Computed values

| compound | space group | case | method | density of electronic states g(E) within roughly 0.2 eV on either side of the Fermi level [states/eV per atom] |
|---|---|---|---|---|
| ordered Ta0.5Nb0.5N(11-20) surface | P-6m2 | 7.4 Å film | DFT (PBE) | 0.462 |